Simulation summary

transition-state theory on ωB97M-V//r²SCAN+rVV10 gives the reaction O-H* + LaCp3 → O-La(C5H5)2* + CpH (LaCp3 = tris(cyclopentadienyl)lanthanum) at a full inhibitor layer of butanethiol (bound by BuSH + OH* → C4H9S* + H2O; 3.3 per nm²), less one molecule per cell, on amorphous HfO2 with 6.7 OH per nm² (1.19 nm² cell, gas at 10 Pa) (remark: not checked against measurements; one patch of a glass that a learned potential made; with estimated vibrations) a Arrhenius activation energy of the reaction from the adsorbed state (250 °C) of 0.98 eV, a log10 of the rate constant of the reaction from the adsorbed state in s⁻¹ (250 °C) of 3.6, a log10 of the reverse rate constant in s⁻¹ (250 °C) of 7.3, a Arrhenius activation energy of desorption of the gaseous product (250 °C) of 0.84 eV, a log10 of the rate constant of desorption of the gaseous product in s⁻¹ (250 °C) of 8.2 and a log10 of the reaction probability per collision (250 °C) of -0.2.

transition-state theory on rev-vdW-DF2//r²SCAN+rVV10 predicts that the reaction N-H* + Hf(OtBu)4 → N-Hf(OtBu)3* + tBuOH (Hf(OtBu)4 = tetrakis(tert-butoxo)hafnium) on (111)-oriented TiN terminated by a full monolayer of NH instead of the next plane of nitrogen (1.47 nm² periodic slab, gas held at 10 Pa) (remark: this method missed its lab check on sticking probabilities; the saddle covers only part of the step) has a Arrhenius activation energy of the reaction from the adsorbed state (250 °C) of 0.93 eV, a log10 of the rate constant of the reaction from the adsorbed state in s⁻¹ (250 °C) of 1.3, a log10 of the reverse rate constant in s⁻¹ (250 °C) of 9.9 and a log10 of the reaction probability per collision (250 °C) of -11.1.

transition-state theory on ωB97M-V//r²SCAN+rVV10 gives the reaction Co(CO)3(NO) → Co(CO)2(NO)* + CO at a full inhibitor layer of (dimethylamino)trimethylsilane (bound by SiMe3(NMe2) + H* → SiC3H9* + C2H7N; 0.7 per nm²) on methylated amorphous SiO2 with 2.8 Si-CH3/nm² and 1.4 OH/nm² (model of SiOCH) (1.45 nm² periodic slab, gas held at 10 Pa) (remark: not checked against measurements; from a constrained structure, not a true saddle; its electronic state is in doubt; one patch of a glass that a learned potential made; the slab may have a lower form; with estimated vibrations) a Arrhenius activation energy of the reaction from the adsorbed state (250 °C) of 1.05 eV, a log10 of the rate constant of the reaction from the adsorbed state in s⁻¹ (250 °C) of 3.1, a log10 of the reverse rate constant in s⁻¹ (250 °C) of 11.5 and a log10 of the reaction probability per collision (250 °C) of -9.1.

transition-state theory on optB88-vdW//r²SCAN+rVV10 gives the reaction [C6H6N]* + HfCp2Me2 → Me* + [C6H6N]Hf(C5H5)2Me (HfCp2Me2 = bis(cyclopentadienyl)dimethylhafnium) at a full inhibitor layer of aniline (bound by aniline → C6H6N* + ½ H2; 5.4 per nm²), less one molecule per cell, on Cu (111), bare (1.48 nm² periodic slab, gas held at 10 Pa) (remark: not checked against measurements; a surface atom is drawn up, over an unknown barrier; an inhibitor lifts off the surface, over an unknown barrier; from a constrained structure, not a true saddle; with estimated vibrations) a Arrhenius activation energy of the reaction from the adsorbed state (250 °C) of 1.40 eV, a log10 of the rate constant of the reaction from the adsorbed state in s⁻¹ (250 °C) of -1.4, a log10 of the reverse rate constant in s⁻¹ (250 °C) of 5.8 and a log10 of the reaction probability per collision (250 °C) of -13.4.